DFT results

Within revPBE, VCrTe3 (R-3) (remark: doubtful: it includes the strain energy of another functional's geometry) is found to have an energy of mixing from V2Te3 and Cr2Te3 in the R-3 structure of 22.29 meV/atom. Within revPBE, Cr3VTe6 (R-3) (remark: doubtful: it includes the strain energy of another functional's geometry) is found to have an energy of mixing from V2Te3 and Cr2Te3 in the R-3 structure of -19.01 meV/atom.